First-principles data

Mo in Im-3m, ordered alloy with Te substituting for 1 of 16 Mo atoms, charge-neutral Mo15Te cell with Pm-3m symmetry, uniaxial tensile loading along [100], all other stress components relaxed to zero by DFT-r2SCAN => transverse strain along [010] at 1% tensile strain -0.3 %, transverse strain along [010] at 2.5% tensile strain -0.7 %, transverse strain along [010] at 5% tensile strain -1.4 %, transverse strain along [010] at 7.5% tensile strain -2.1 %, transverse strain along [010] at 10% tensile strain -2.9 %, transverse strain along [010] at 12.5% tensile strain -3.7 %
Cu in Fm-3m, ordered alloy with Os on 1 of 16 Cu sites, neutral Cu15Os cell of symmetry Im-3m, in tension along [110], other stresses relaxed by DFT-r2SCAN (remark: run without spin, though a magnetic state lies lower at the highest stress) => transverse strain along [001] at 1% tensile strain -0.9 %, transverse strain along [001] at 2.5% tensile strain -2.3 %, transverse strain along [001] at 5% tensile strain -4.8 %, transverse strain along [001] at 6.2% tensile strain -6.3 %, transverse strain along [001] at 6.7% tensile strain -6.9 %, transverse strain along [001] at 7.5% tensile strain -7.9 %